First-principles data

r2SCAN+rVV10 gives P21/c Hf0.5Zr0.5O2 (clamped to the polar phase's (101) plane at -1% biaxial strain, in its own lowest orientation, one quasi-random Hf16Zr16O64 cell) (remark: the monoclinic phase is strongly distorted) an average Born effective charge of Hf of 5.29 e, an average Born effective charge of Zr of 5.35 e and an average Born effective charge of O of -2.66 e.

r2SCAN molecular dynamics predicts that one impact of a neutral 4 eV Xe atom on bare Pt(111) (incident at 45° from the normal, on a line that passes 1.30 Å from Pt at the top and 0.93 Å from Pt at the top, slab at 0 K, depths below the host's highest atom, negative above it) (remark: one trajectory, not a mean) has a depth coordinate of the projectile at time 160.2 fs of -1.96 Å, a depth coordinate of the projectile at time 172.2 fs of -1.96 Å, a depth coordinate of the projectile at time 250.2 fs of -2.59 Å, a depth coordinate of the projectile at time 286.2 fs of -3.01 Å, a depth coordinate of the projectile at time 322.2 fs of -3.43 Å and a depth coordinate of the projectile at time 394.2 fs of -4.25 Å.

CCSD(T)//ωB97X-D3(BJ) predicts that gaseous MeCH=NH (name: ethanimine) has a vertical ionization potential of 10.29 eV and a first adiabatic ionization energy of 9.50 eV.

r2SCAN+rVV10//rev-vdW-DF2 predicts that the reaction Co(acac)2* → Co(CH3C(O)CHC(CH2)O)(acac)* + H* on Si-terminated CoSi2(111) (acac: acetylacetonate) (remark: this method puts whole depositions too far uphill; may be bound too weakly, as this method favours another spin) has a ΔE_rxn (species adsorbed separately) of -0.21 eV.

optB88-vdW//rev-vdW-DF2 gives Ni(Me-amd) adsorbed on Al/Ni-terminated NiAl(110) precovered with 12.8 Al per nm² (0.94 nm² cell, Me-amd: N,N'-dimethylacetamidinate) (remark: the same calculation in rev-vdW-DF2 missed its lab check on clean surfaces) a formation energy (reference phases: Ni(s), CH4(g), NH3(g), H2(g)) of 2.00 eV and an adsorption energy relative to that on the clean surface (positive = destabilized) of -1.68 eV.

HISS predicts that interstitial H in amorphous In-Ga-Zn oxide (In:Ga:Zn = 1:4:1) (174-atom sample no. 4) (remark: a learned potential made the glass; not checked against measurements) has a (+1/-1) CTL below the CBM (minimum-energy site for each charge, hydridic H only at -1) of -0.49 eV and a CTL (+1/-1) depth from the CBM, most stable site at each charge of -0.04 eV.

r2SCAN ΔSCF on r2SCAN+rVV10 geometries gives a P atom (bonded to 3 H, and to Si of the surface) of intact adsorbed PH3 on bare Si(100) slab with p(2×2) dimer buckling (coverage 0.85 per nm²) (remark: its lab check passed, but had no case like this) a P 2p3/2 core-electron binding energy (CEBE) from the adsorbate-free substrate's vacuum level on a scale anchored to one measured line of 136.98 eV.

r2SCAN+rVV10//rev-vdW-DF2 gives BHCl* dissociation to BCl* + H* at the (111) surface of iridium (remark: not checked against measurements) a ΔE_rxn (species adsorbed separately) of -1.10 eV.

r2SCAN ΔSCF on r2SCAN+rVV10 geometries gives a surface O atom (bonded to 3 Al; accepting an H bond from O; 2.9 Å below the adsorbate-free surface's top heavy atom) beside intact adsorbed WF6 on amorphous Al2O3 with 7.2 OH per nm² (coverage 0.90 per nm²) (remark: its lab check passed, but had no case like this; one small patch, and a learned potential made the glass; the surface is metastable, as it has a lower form; a bond of the surface opens) an O 1s core-electron binding energy (CEBE) from the adsorbate-free substrate's vacuum level on a scale anchored to one measured line of 536.00 eV, a ΔBE(O 1s) vs. the substrate peak of -0.03 eV, an initial-state term of ΔE_B(O 1s) relative to the substrate line of -0.15 eV and a core-hole screening contribution to the O 1s BE shift relative to the substrate signal of 0.12 eV.

HSE06 on r2SCAN geometries gives an In atom (neighbours O at 2.09, 2.16, 2.18, 2.22, 2.24 and 2.35 Å; nearest metal Zn at 3.05 Å; 4.38 Å from the defect) at an O vacancy (charge +1; the missing O was bonded to 3 In; nearest metals In at 2.0 Å, In at 2.3 Å, In at 2.4 Å, Ga at 3.3 Å and Ga at 3.7 Å) in reduced-density amorphous InGaZnO4 (ρ = 4.75 g cm⁻³) (remark: not checked against measurements; a learned potential made the glass; this method's Ga and In couplings were 30 to 70% too small in two measured radicals; the isotropic part lacks core polarization; this form is never the stable one in HSE06) an isotropic part of the ¹¹⁵In hyperfine tensor of 39.4 MHz, a ¹¹⁵In hyperfine coupling tensor principal component (smallest in magnitude) of 38.6 MHz, a ¹¹⁵In A-tensor principal value (middle by absolute value) of 39.2 MHz and an A_max(¹¹⁵In) (hyperfine principal value of largest magnitude) of 40.3 MHz.

transition-state theory on rev-vdW-DF2//r2SCAN+rVV10 gives the reaction SiMe(NMe2)3 → SiMe(NMe2)2* + NMe2* (SiMe(NMe2)3 = tris(dimethylamino)(methyl)silane) on clean TiN(100) surface (1.16 nm² cell, gas at 10 Pa) (remark: this method missed its lab check on sticking probabilities) an activation energy for reaction out of the adsorbed state from the Arrhenius equation at 250 °C of 0.56 eV, a lg(k/s⁻¹) for the reaction starting from the adsorbed state, 250 °C of 6.5, a log10 of the rate constant of the reverse reaction in s⁻¹ at 250 °C of 8.4 and a lg(r_f / s⁻¹) per site, reverse reaction excluded, T = 250 °C of -2.0.

r2SCAN predicts that S segregant at the Al-terminated Mo(110)/α-Al2O3(0001) coincidence interface (most stable site, one solute atom per 0.77 nm², matched at 11:4 surface cells, rotated by 7.1°, Al2O3 strained by 2.4% and -3.9%) (remark: an idealized interface, with no sites tried inside the Al2O3) has a shortest S-Mo distance from the solute of 2.32 Å, a shortest S-O distance from the solute of 2.52 Å, a shortest S-Al distance from the solute of 2.64 Å, an atoms-in-molecules (AIM) charge of the S solute atom of -1.11 e and a Voronoi volume of the S solute of 14.6 Å^3.

HSE06 on r2SCAN geometries gives 3.0×10²¹ cm⁻³ As-doped SiC (polytype 4H, P63mc, Si-site dopant fraction 6.25%) (periodic array of neutral dopants, site beside 4 C (quasi-cubic), at the undoped r2SCAN lattice, site symmetry 3m, no spin-orbit coupling) (remark: this method missed its lab check; another form is close in energy, and other methods may prefer it) a calculated Δ(E_C − E_V) of the pristine host with the same density n of jellium-compensated electrons of -0.092 eV, an optical mass of the pristine host at the same free-electron density with compensating jellium of 0.482 m0 and an unscreened ω_p of the jellium-compensated pristine host at equal electron concentration of 2.94 eV.

transition-state theory on r2SCAN+rVV10 gives the reaction toluidine → C7H8N* + H* (by N-H scission; toluidine = p-toluidine) on pristine Ru(0001) (1.01 nm² cell, gas at 10 Pa) (remark: this method missed its lab check on sticking probabilities; assumes that the H is carried off; with estimated vibrations) a log10 of net reaction events per site per second at 150 °C, disregarding competing reactions of 3.9, a log10 of net reaction events per site per second at 250 °C, disregarding competing reactions of 4.3, a log10 of net reaction events per site per second at 350 °C, disregarding competing reactions of 4.3 and a log10 of net reaction events per site per second at 450 °C, disregarding competing reactions of 4.3.

a mean-field microkinetic model on rev-vdW-DF2 (worse than guessing on published processes) predicts that thermal ALD of MoSi2 on Si-terminated tetragonal MoSi2(112) from Mo(N(CH3)2)4, then Si2H6 (doses: 10 Pa for 2 s then 100 Pa for 10 s, with 5 s purges) (remark: this model missed its lab check; growth from the precursor alone may be false; the model has no sink for the precursor's carbon, so any that stays limits growth; saturation is unsure, as dense layers rebuild the surface; unlimited, CVD-like growth from an endless supply of gas, with solid Mo2C favoured) has a net growth per cycle (GPC) of Mo at 300 °C of 150 atoms/nm², a net growth per cycle (GPC) of Si at 300 °C of 300 atoms/nm², a net growth per cycle (GPC) of Mo at 400 °C of 2800 atoms/nm² and a net growth per cycle (GPC) of Si at 400 °C of 4400 atoms/nm².

PBEsol predicts that the band of the rock of SiH3 bonded to Si (mixed with the motion of the slab's own bonds; 2 modes per cell) at the reacting site after the step SiH4(g) → SiH3* + H* (at the two atoms of one dimer (bare Si and bare Si)) on clean Si0.5Ge0.5(001)-2×1 (2.5 nm² cell) (remark: not checked against measurements; the product may have lower forms) has an infrared band strength per cell for out-of-plane polarisation of 1.0 km/mol.

ωB97M-V//ωB97X-D3(BJ) gives gaseous RuH (name: ruthenium monohydride) (remark: not checked against measurements; not a one-electron transition, so may not be a spectrum's first strong band) a vertical ionization potential of 8.24 eV.

ωB97M-V/SMD//B3LYP-D4 gives the aqueous cleavage of the Si-H bond of Si(SiH3)(CH3)(OH)-H (a cluster model of silicon with carbon) by OH⁻ (3 further explicit waters, etchant at 1 mol/L, an alternative to the lowest path found, associative path) (remark: this method missed its lab check) a largest free energy barrier at 25 °C measured from the reactants or any preceding minimum of 54.5 kJ mol⁻¹.

B2GP-PLYP-D3(BJ)//ωB97X-D3(BJ) gives the gas-phase dissociative ionization e⁻ + Ta(NEt)Cl3 → TaCl3 + NEt⁺ (rearranged) + 2 e⁻ (remark: not checked against measurements; a ground state's spin is unsure) a 0 K thermochemical limit for the reaction of 13.39 eV.

PBEsol predicts that (Ga, Ta) co-doped monoclinic ZrO2 (P21/c) with 3.12% Ga and 3.12% Ta on the cation sites (stress-free, one quasi-random Zr30GaTaO64 cell) (remark: not checked against measurements) has a mean optical dielectric constant of 5.32.

r2SCAN + T-matrix and Boltzmann transport predicts that germanium vacancies in rutile germanium oxide (charge -4, no free-carrier scattering, 1e20 defects/cm³, 300 K, relaxation-time approximation) (remark: this method missed its lab check on dopants that give free carriers; the defect's scattering is probably a little low; the change in the bonds probably reaches beyond the atoms calculated; a lower structure may have been missed; this charge state may not be the stable one) has a phonon frequency at 50% cumulative lattice thermal conductivity of 3.1 THz and a MFP below which phonons contribute 50% of the lattice thermal conductivity of 76 nm.

harmonic transition-state theory on RPBE//rev-vdW-DF2 predicts that the reaction TaF4* → TaF3* + F* on Al-terminated Al3Ta(110) has a log10(k_f/s⁻¹) at 200 °C of 7.6, a log10(k_f/s⁻¹) at 300 °C of 8.5, a log10(k_f/s⁻¹) at 400 °C of 9.1 and a base-10 logarithm of the per-site reverse rate constant in s⁻¹ at 300 °C and unit coverages of 10.4.

RPBE on rescaled rev-vdW-DF2 geometries predicts that H in place of one Al atom 2.3 Å below the Al-terminated θ-CuAl2(001) surface (H sits at the side of the vacancy, whose formation is included) (remark: the same calculation in rev-vdW-DF2 missed its lab check on pure metals) has a substitution energy (H taken from gaseous ½ H2, Al returned to solid Al) of 1.22 eV and a segregation energy E_seg with respect to the same type of site at a depth of 4.7 Å (negative if this site is favoured) of -0.19 eV.

HSE06 gives S-site vacancy in a freestanding monolayer of the 1T polytype of ZrS2 a thermodynamically stable charge state with the Fermi level at mid-gap of 2 e, a maximum stable charge state of 2 e and a smallest stable q (signed) of 0.00 e.